{"compound": "interstitial F at the Σ3 (112)[1-10] symmetric tilt grain boundary in L12 Al3Sc", "system": "GB solute coverage = 0.61 atoms nm⁻²", "method": "r2SCAN", "remark": "not checked against measurements", "segregation energy at the most favourable site relative to the corresponding bulk Al3Sc site, negative if bound [eV]": -1.14}